DFT results

Calculations on Heusler Ru2FeSi with PBEsol yield a D_calc of 9.56 g/cc, an energy above the lowest-energy combination of other phases of 15 meV atom⁻¹ and a density of states at the Fermi energy of 0.72 per eV per atom.

Calculations on CuGa2AsSe2 [I-4m2] with r²SCAN+rVV10 yield a D_calc of 5.52 g/cc, an energy above the lowest-energy combination of other phases of 13 meV atom⁻¹ and an atomisation energy per atom of 3.62 eV atom⁻¹.

With r2SCAN, we obtain for Sc3Se3S [Cm] a D_calc of 4.34 g/cc, an energy above the lowest-energy combination of other phases of 5 meV atom⁻¹, an atomisation energy per atom of 5.26 eV atom⁻¹ and a density of states at the Fermi energy of 0.31 per eV per atom.

With r2SCAN, we obtain for intermetallic Fe3Ni13 [P-6m2] a D_calc of 8.99 g/cc, an energy above the lowest-energy combination of other phases of 20 meV atom⁻¹, an atomisation energy per atom of 4.72 eV atom⁻¹ and a density of states at the Fermi energy of 0.72 per eV per atom.